Relaxed structures from a DFT study of these cases:
- rock-salt CaO with 2 Mg for Ca in 16 formula units; one quasi-random cell, stress-free
- rock-salt MgO; stress-free

They can include metastable forms, forms that only their symmetry keeps from distorting, and reference structures, such as a clean host or a free molecule. Many lattices were held, and may come from another functional. Learned potentials proposed many of the starting structures, and made any amorphous part.

A crystal, started in the rock salt structure (Ca7MgO8), relaxed in PBEsol with the lattice free:
{"group": "Fmmm", "cell": {"a": 9.412, "b": 13.304, "c": 13.32}, "sites": [["Ca", "8h", 0, 0.1271, 0], ["Ca", "16j", 0.25, 0.25, 0.1232], ["Ca", "16m", 0, 0.1248, 0.2523], ["Ca", "16n", 0.2466, 0, 0.377], ["Mg", "8h", 0, 0.1217, 0.5], ["O", "8i", 0, 0, 0.1249], ["O", "8i", 0, 0, 0.3846], ["O", "16k", 0.25, 0.1249, 0.25], ["O", "16m", 0, 0.2454, 0.3793], ["O", "16o", 0.2407, 0.125, 0.5]]}

A crystal, started in the rock salt structure (Ca7MgO8), relaxed in r2SCAN+rVV10 with the lattice free:
{"group": "Fmmm", "cell": {"a": 9.429, "b": 13.327, "c": 13.348}, "sites": [["Ca", "8h", 0, 0.1273, 0], ["Ca", "16j", 0.25, 0.25, 0.1231], ["Ca", "16m", 0, 0.1248, 0.2524], ["Ca", "16n", 0.2464, 0, 0.377], ["Mg", "8h", 0, 0.1213, 0.5], ["O", "8i", 0, 0, 0.1249], ["O", "8i", 0, 0, 0.3854], ["O", "16k", 0.25, 0.1249, 0.25], ["O", "16m", 0, 0.245, 0.3797], ["O", "16o", 0.2397, 0.1249, 0.5]]}

A crystal, started in the rock salt structure (Ca7MgO8), relaxed in LDA with the lattice free:
{"group": "Fmmm", "cell": {"a": 9.298, "b": 13.144, "c": 13.159}, "sites": [["Ca", "8h", 0, 0.1271, 0], ["Ca", "16j", 0.25, 0.25, 0.1233], ["Ca", "16m", 0, 0.1248, 0.2523], ["Ca", "16n", 0.2466, 0, 0.3769], ["Mg", "8h", 0, 0.1218, 0.5], ["O", "8i", 0, 0, 0.1249], ["O", "8i", 0, 0, 0.3846], ["O", "16k", 0.25, 0.1249, 0.25], ["O", "16m", 0, 0.2453, 0.3794], ["O", "16o", 0.2406, 0.125, 0.5]]}
